Computed values

## Hf₂ZrS₃Se₃ in P31m, 2D sheet, 1 ML
HSE06+D3 results
remark: doubtful
CBM depth below vacuum: 4.92 eV

## Hf₃S₃Se₂Te in P3m1, substitutional P impurity at the Te site (PTe), on 1 of 4 sublattice sites
r²SCAN+D3(BJ) results
substitution energy E_sub: 0.94 eV

## Zr₆Pb₂O in P4/mnc, neutral Pb monovacancy (VPb), supercell of 36 atoms
HSE06 results
N(E) within ~0.4 eV of E_F: 0.606 states/eV per atom

## KHgS(001) slab in C2/m, thickness t = 7.1 Å
r2SCAN results
specific surface energy: 0.20 J/m2

## Mg₂SiO₄ in Cmc2₁, substitutional Sc impurity at the Mg site (ScMg) (4-fold site), on 1 of 12 sublattice sites
r2SCAN results
remark: doubtful
substitution energy E_sub: 0.86 eV

## In₇GaP₈ in Fmm2, neutral P-on-In antisite defect (PIn) (site 1 of 3), supercell of 32 atoms
HSE06 results
calculated energy gap between occupied and unoccupied states: 0.000 eV

## Ba₂MgAg₃Zn₄ in P4̄m2
r2SCAN results
N(E) within ~0.4 eV of E_F: 0.551 states/eV per atom

## Fe₂Co₂Ni(112̄0) slab in R3m, thickness t = 7.4 Å
AM05 results
remark: doubtful: it includes the strain energy of another functional's geometry
specific surface energy: 3.15 J/m2